Formula, Case, Theory, Remark, Result
OH-terminated amorphous HfO2 (6.7 OH nm⁻²), "reaction O-H* + Hf(MeCp)2Me2 → O-Hf(MeCp)2Me* + CH4 (Hf(MeCp)2Me2 = dimethylbis(methylcyclopentadienyl)hafnium) at a full inhibitor layer of butanethiol (bound by BuSH + OH* → C4H9S* + H2O; 3.3 per nm²), 1.19 nm² cell", HSE06-D3(BJ)//r2SCAN+rVV10, "not checked against measurements; a surface atom is drawn up, over an unknown barrier; one patch of a glass that a learned potential made", "ΔE_r for forming the adsorbed products from the non-interacting reactants -0.43 eV; reaction energy including product desorption, relative to the separated reactants -0.89 eV"
"N-transfer step from adsorbed NBN to the Rh(211) surface, NBN* → BN* + N*", -, r2SCAN+rVV10//rev-vdW-DF2, not checked against measurements; the slab's lower magnetic state isn't used, "reaction energy relative to isolated adsorbed species, without coadsorbate interactions -0.63 eV"
amorphous Si3N4 with 4.3 NH2 and 4.3 NH per nm², "reaction [C4H8O]* + Mo(CO)6 → [C4H8O]Mo(CO)5* + CO at a full inhibitor layer of butanal (bound by butanal → C4H8O*; 0.9 per nm²), 1.16 nm² cell", ωB97M-V//r2SCAN+rVV10, not checked against measurements; its edge-sharing tetrahedra may be unusually reactive; one patch of a glass that a learned potential made; the separated products may be too high; the slab has a lower form, "reaction energy including product desorption, relative to the separated reactants 1.43 eV"
reaction Ru(CH3)Cp(CO)* → Ru(CH3)(CO)* + (Cp)* on Ru(0001), -, r2SCAN+rVV10//rev-vdW-DF2, this method puts whole depositions too far uphill, "reaction energy relative to isolated adsorbed species, without coadsorbate interactions -0.64 eV"
dissociation step *COOH → *CO + *OH on the Al-terminated (001) facet of theta-phase CuAl2, -, rev-vdW-DF2, not checked against measurements, "reaction energy relative to isolated adsorbed species, without coadsorbate interactions -0.69 eV"
bare TiN(100) surface, "reaction HBpin → C6H12BO2* + H* (by C-H scission, with the H going to the surface's N; HBpin = pinacolborane), 1.16 nm² cell", RPBE//r2SCAN+rVV10, not checked against measurements, ΔE_r for forming the adsorbed products from the non-interacting reactants 1.53 eV
dissociation of adsorbed Al(C2H5)Br into adsorbed Al(C2H5) and an adsorbed Br atom on Al-terminated γ-TiAl(110), -, RPBE//rev-vdW-DF2, this method puts whole depositions too far uphill, "reaction energy relative to isolated adsorbed species, without coadsorbate interactions 0.05 eV"
"Si(111), with one F on each top Si atom", "etch step (*Si)SiF3 + *Si-F → *Si + *Si + SiF4(g) (SiF4 leaving, with a neighbour's F; once the site has reacted with 2 F2), 1.15 nm² cell", rev-vdW-DF2//r2SCAN+rVV10, r2SCAN+rVV10 missed its lab check on desorption; an adsorbed atom starts beneath the surface, overall reaction energy to the desorbed products -0.28 eV; desorption energy (E_des) of the gas-phase product 0.26 eV
reaction AlH(acac)* → Al(acac)* + H* on Mo(110), acac: acetylacetonate, r2SCAN+rVV10//rev-vdW-DF2, this method puts whole depositions too far uphill, "reaction energy relative to isolated adsorbed species, without coadsorbate interactions -0.31 eV"
"O-transfer step from adsorbed COOH to the Cu(111) surface, COOH* → COH* + O*", -, rev-vdW-DF2, not checked against measurements, "reaction energy relative to isolated adsorbed species, without coadsorbate interactions 1.35 eV"
CH3OH* → CH3* + OH* on Ir(111) precovered with 13.6 F atoms/nm², 1.03 nm² cell, optB88-vdW//rev-vdW-DF2, not checked against measurements, "reaction energy relative to isolated adsorbed species, without coadsorbate interactions 0.63 eV"
clean (001) surface of InAs in the c(4×4)β structure, "reaction 2 As (top layer) → As2(g) + a dimer vacancy (desorption of a group V dimer) at the two atoms of one dimer (bare As and bare As), the dimer is the middle one of its block, 1.48 nm² cell", HSE06-D3(BJ)//r2SCAN+rVV10, not checked against measurements; for the first to leave a perfect terrace, reaction energy ΔE_r to the isolated products 4.20 eV